Simulation summary

monoclinic HfO2 (P21/c), Sr on Hf's site next to interstitial H, charge 0, spin 1/2, about C1 symmetry, nucleus: Hf with 7 O at 1.97 to 2.32 Å, 2.1 Å from the atom with the most spin
functional: r2SCAN on HSE06 geometries
remark: this charge is never the stable one
atomic spin population (Voronoi partitioning): -0.011 electrons

β-carborundum, Co_Si, 3C polytype, charge 0, spin 1/2, about Cs symmetry, nucleus: Si with 4 C at 1.88 to 1.90 Å, 3.08 Å from the atom with the most spin, mean of 2 alike, the lower in isotropic coupling's size of 2 such
functional: HSE
atomic spin population (Voronoi partitioning): -0.001 electrons
spin-up minus spin-down s occupation in the atom's PAW sphere: 0.001 electrons
p-projected spin magnetization within the atom's PAW sphere: 0.001 electrons
integrated d spin density inside the atomic PAW sphere: -0.003 electrons